Calculated properties

- Ca₃PbF₈ (Cmmm), (001) plane strained biaxially by +3%: PET-MAD-S 1.6 (machine-learned potential) average volume per atom 14.9 Å^3/atom
- SnSi4C5 (R3m), -0.8% uniaxial strain along [0001]: PBE average volume per atom 11.5 Å^3/atom